Simulation summary

Task: estimate the optPBE-vdW result for antiperovskite Sr3SnO (space group #221) (under uniaxial strain of +1.6% in the [001] direction, other dimensions fixed).
Answer: lowest optical phonon at the zone centre (negative if imaginary) 70.44 cm⁻¹

Task: estimate the DFT-PBEsol result for ScTiP2 (space group #123).
Answer: lowest optical phonon at the zone centre (negative if imaginary) 151.6 cm⁻¹, resistivity from phonons at 300 K (in the basal plane) 35.19 μΩ cm, resistivity from phonons at 300 K (along c) 20.90 μΩ cm, electron-phonon coupling constant λ 0.476 and electrons' mean free path at 300 K 4.963 nm

Task: estimate the SevenNet-l3i5 (machine-learned potential) result for CdLa3O (space group Pm-3m).
Answer: lowest optical phonon at the zone centre (negative if imaginary) 36.85 cm⁻¹

Task: estimate the DFT-PBEsol result for TaPd2Ga (space group P4/mmm).
Answer: lowest optical phonon at the zone centre (negative if imaginary) 105.6 cm⁻¹, resistivity from phonons at 300 K (in the basal plane) 17.14 μΩ cm, resistivity from phonons at 300 K (along c) 17.75 μΩ cm, electron-phonon coupling constant λ 0.518 and electrons' mean free path at 300 K 6.413 nm